Crystal, Symmetry, Functional, Absorption of a small sphere in water (400 to 700 nm) [μm²/μm³], Absorption of a small sphere in water (700 to 1350 nm) [μm²/μm³]
Ti2CTe2, P-3m1, r2SCAN+rVV10, 14, 5.6